DFT results

Crystal  Symmetry  Theory  Modulus of rigidity (G) [GPa]  E-modulus [GPa]
VTe2I2  C2/m  r2SCAN+D4  9  24
NaLiZnP2O7  P21/c  r2SCAN meta-GGA  27  69
GdMg2Sn  I4/mmm  r2SCAN meta-GGA  20  53
SrThO3  Pnma  r2SCAN meta-GGA  55  143
Ti5ScN6  C2/m  r2SCAN meta-GGA  196  476
OsTa5  C2/m  r2SCAN meta-GGA  91  242
TiSr3O5  I4/mcm  r2SCAN+rVV10  51  128
HfBeTe  P4/nmm  r2SCAN+rVV10  26  66
V7RhCa12O32  P1  r2SCAN meta-GGA  32  86
Ga5Ni3Ca2  Ibam  r2SCAN meta-GGA  43  111
Cs2Ba2(CO3)3  I213  r2SCAN meta-GGA  15  41
RhMn4S8  C2/m  r2SCAN meta-GGA  39  97
Li5InSn  R3m  r2SCAN meta-GGA  24  57
La3NI3  P21/m  r2SCAN+rVV10  22  55
Li2HfMoO6  R3  r2SCAN meta-GGA  73  182
Sn2TiSe4  Pbam  r2SCAN+rVV10  11  29
In3Pt2Y3  P-62m  r2SCAN meta-GGA  39  101
MnVSb2  P-3m1  r2SCAN meta-GGA  38  97
SrLuCuS3  Cmcm  r2SCAN meta-GGA  24  65
GaFe5  C2/m  r2SCAN meta-GGA  84  214
V3Ta2C4  C2/m  r2SCAN meta-GGA  165  406
FeW2B2  Immm  r2SCAN meta-GGA  200  495
VCdCuO4  Cmcm  r2SCAN+U+rVV10  36  100
SnOs  P213  r2SCAN meta-GGA  81  212